1. zirconium ruthenium zinc germanide ZrRu4Zn2Ge (P4/mmm, no. 123): PBEsol bulk modulus B0 214 GPa
2. SnPbGe4S2Te4 (Cm, no. 8): MACE-MPA-0 (machine-learned potential) bulk modulus B0 32 GPa
3. CrGeN2 (P6_3/mmc, no. 194): PET-OMat-S (machine-learned potential) bulk modulus B0 178 GPa
4. sodium barium sulfide Na2BaS2 (I4/mmm, no. 139): PET-OMat-S (machine-learned potential) bulk modulus B0 35 GPa
5. SrLaAg2Sb2 (P-3m1): SevenNet-l3i5 (machine-learned potential) bulk modulus B0 50 GPa
6. titanium hafnium antimonide TiHfSb (I4mm, no. 107): PBEsol bulk modulus B0 124 GPa
7. Ti2CSi (Imm2, no. 44): PBEsol bulk modulus B0 193 GPa
8. CdZn3SeTe3 (Pmm2, no. 25): PET-OMat-S (machine-learned potential) bulk modulus B0 42 GPa